1. AuKCs2O2 (#136): r2SCAN with spin–orbit coupling r2SCAN gap with the coupling 1.81 eV
2. GaCu3La2 (#44): r2SCAN mean Bader charge (La) 1.43 e, mean Bader charge (Cu) -0.72 e, mean Bader charge (Ga) -0.70 e
3. La4NBrCl4 (#12): r2SCAN+rVV10 states at the Fermi level 0.076 per eV per atom
4. defect chalcopyrite CdAl2Te4 (I-4): r2SCAN+rVV10 electrons per atom (filled shells, Cd 4d) 10, band centre from the valence band top (filled shells, Cd 4d) -8.19 eV, electrons per atom (filled shells, Al 3p) 1.8, electrons per atom (filled shells, Te 5s) 1.7, band centre from the valence band top (filled shells, Te 5s) -10.66 eV, electrons per atom (filled shells, Te 5p) 4.5